Calculated properties

Q: What does r2SCAN give for CrPt6Cu5 in Immm?
A: The states at the Fermi level per eV per atom of its element (Cr 3d) is 1.16, the states at the Fermi level per eV per atom of its element (Pt 5d) is 0.49 and the states at the Fermi level per eV per atom of its element (Cu 3d) is 0.26.

Task: estimate the r2SCAN+rVV10 shifted to the HSE06 gap result for C6H4ClNO3 in P21/c.
Answer: onset of direct absorption at 1 per μm 4.13 eV, calculated onset above band gap 0.29 eV, onset of direct absorption at 10 per μm 4.22 eV, direct absorption at 589 nm 0.00 per μm and efficiency of an ideal solar cell 0.5 μm thick by direct absorption 0.0 %

Task: estimate the r2SCAN+U result for ReU3Cs2O12 in R-3m.
Answer: distance to the next valence band of its spin 0.00 eV

Task: estimate the r2SCAN+rVV10 result for Cs3Pu2Br5Cl2 in I4/mmm.
Answer: calculated band gap with spin-orbit coupling 0.00 eV

Task: estimate the r2SCAN+rVV10 result for SnIn3K3S8 in R-3m.
Answer: quadrupole coupling size (In) 35.9 MHz, highest NQR line (In) 5.87 MHz, field gradient Vzz (Sn) 1.46 ×10²¹ V/m² and field gradient's asymmetry (Sn) 0.00

Q: What does r2SCAN give for Zn6Cu2Ni in P-3m1?
A: The formation energy is -0.10 eV/atom.

Task: estimate the r2SCAN+rVV10 result for ZrAgRbTe2S in P21/m.
Answer: nearest neighbours (Zr–S) 2.60 Å, nearest neighbours (Ag–Te) 2.75 Å and nearest neighbours (Rb–S) 3.42 Å

Task: estimate the r2SCAN+rVV10 result for La6Sb2Se3S in C2/m.
Answer: electrons per atom (filled shells, La 5d) 2.1, electrons per atom (filled shells, La 4f) 0.2, band centre from the Fermi level (filled shells, La 4f) -2.19 eV, electrons per atom (filled shells, Sb 5s) 1.4, band centre from the Fermi level (filled shells, Sb 5s) -9.29 eV and electrons per atom (filled shells, Sb 5p) 3.6

Q: What does r2SCAN give for Ru2Ca2BP2 in C2/m?
A: The colour CIELAB (L*) is 68, the colour CIELAB (a*) is 3, the colour CIELAB (b*) is -3 and the colour CIELAB (C*) is 4.

Q: What does r2SCAN give for InIr2U2 in P4/mbm?
A: The electrons per atom (filled shells, In 5s) is 1.1, the band centre from the Fermi level (filled shells, In 5s) is -5.83 eV, the electrons per atom (filled shells, In 5p) is 1.9 and the band centre from the Fermi level (filled shells, In 5p) is -2.67 eV.

Task: estimate the HSE06 result for PuClF2 in Cmcm.
Answer: calculated least direct gap 3.46 eV

Q: What does r2SCAN+U give for CoRb2O4 in Pnma?
A: The electrons per atom (filled shells, Rb 4p) is 6.0, the band centre from the valence band top (filled shells, Rb 4p) is -9.47 eV, the electrons per atom (filled shells, Co 3d) is 6.7, the band centre from the valence band top (filled shells, Co 3d) is -5.25 eV, the electrons per atom (filled shells, O 2p) is 4.8 and the band centre from the valence band top (filled shells, O 2p) is -2.76 eV.

Q: What does HSE06 give for ScBaHS2 in P4/mmm?
A: The calculated least direct gap is 2.76 eV and the calculated band gap with spin-orbit coupling is 2.34 eV.

Task: estimate the HSE06 result for MnMgNa2O4 in P2/m.
Answer: calculated band gap 3.00 eV

Q: What does r2SCAN give for Y4Pd3Zn in Pmm2?
A: The states at the Fermi level is 0.59 per eV per atom.

Task: estimate the r2SCAN result for Pd4FeMn in Cmmm.
Answer: formation energy -0.27 eV/atom

Task: estimate the r2SCAN result for CoTi6Sb2 in P-62m.
Answer: log moment slope with log volume 7.78 and hydrostatic bulk modulus 120 GPa

Task: estimate the r2SCAN+rVV10 result for RhCl4F6 in P21/c.
Answer: energy above hull 0.0 meV/atom, cohesive energy 2.54 eV/atom and density 3.24 g/cm³

Task: estimate the r2SCAN shifted to the HSE06 gap result for AgAuF4 in Fddd.
Answer: onset of direct absorption at 1 per μm 3.16 eV, calculated onset above band gap 0.06 eV, onset of direct absorption at 10 per μm 3.30 eV, direct absorption at 589 nm 0.00 per μm and efficiency of an ideal solar cell 0.5 μm thick by direct absorption 3.1 %

Task: estimate the r2SCAN result for Ti4NbNi in P4/mmm.
Answer: largest spin moment within a sphere 0.24 μB

Q: What does r2SCAN give for HfCrN in P4/nmm?
A: The largest spin moment within a sphere is 1.87 μB.

Q: What does r2SCAN give for Ba4Pt3Au in Pmm2?
A: The volume is 30.5 Å³/atom.

Task: estimate the r2SCAN result for Sc5RhIn4 in P4/mmm.
Answer: electrons per atom (filled shells, Sc 3d) 1.8, band centre from the Fermi level (filled shells, Sc 3d) -1.79 eV, electrons per atom (filled shells, Rh 4d) 8.4, band centre from the Fermi level (filled shells, Rh 4d) -3.15 eV, electrons per atom (filled shells, In 5s) 1.1 and band centre from the Fermi level (filled shells, In 5s) -5.91 eV

Q: What does r2SCAN+rVV10 give for Li2AgI3 in Cc?
A: The mean Bader charge (Li) is 0.89 e, the mean Bader charge (Ag) is 0.34 e and the mean Bader charge (I) is -0.71 e.

When BaGe2 (orthorhombic, Pnma) is measured, the band gap is 1.0 eV.
Task: estimate the HSE06 result for BaGe2 in P4332.
Answer: calculated least direct gap 0.55 eV and calculated band gap with spin-orbit coupling 0.43 eV

Task: estimate the r2SCAN+rVV10 result for MoO8P2 in C2/m.
Answer: mean electron effective mass 1.30 m_e

Q: What does r2SCAN+rVV10 give for TlH2SCl in Pmma?
A: The calculated least direct gap is 3.18 eV and the calculated band gap with spin-orbit coupling is 2.75 eV.

Q: What does r2SCAN give for Mg2NbRh3 in P4/mmm?
A: The plasma frequency is 2.89 eV, the rms Fermi velocity is 3.94 ×10⁵ m/s, the resistivity times mean free path is 25.5 ×10⁻¹⁶ Ω m², the lowest plasma frequency is 2.87 eV, the highest plasma frequency is 2.92 eV and the resistivity times mean free path along best axis is 24.9 ×10⁻¹⁶ Ω m².

Task: estimate the r2SCAN result for Ag8Si in I4/mmm.
Answer: mean interband ε2 from 800 to 2500 nm 53

Q: What does r2SCAN give for Sc3P2S in P-3m1?
A: The states at the Fermi level is 0.25 per eV per atom.

Task: estimate the r2SCAN result for Sn4Cu4Ca3 in C2/m.
Answer: states at the Fermi level 0.45 per eV per atom

Task: estimate the HSE06 result for Be2Ag2KF7 in R32.
Answer: calculated least direct gap 4.43 eV, calculated band gap with spin-orbit coupling 4.21 eV and calculated least direct gap with spin-orbit coupling 4.28 eV